Formula, Space group, Case, Functional, Substitutional energy [eV]
titania-II, No. 60, "P substitutional on O (PO), site fraction 1/16", MACE-MPA-0 (machine-learned potential), 6.37